DFT (r2SCAN) run on L12 Mn3Ge, (001) biaxial strain, ε_∥ = +2%, ε_⊥ = 0 (remark: without LO-TO splitting) finished: highest zone-center phonon frequency = 249 cm⁻¹
DFT (r2SCAN) run on BeZn4SSe4 (R3m), in the BeCd4SSe4 lattice (remark: without LO-TO splitting) finished: highest zone-center phonon frequency = 419 cm⁻¹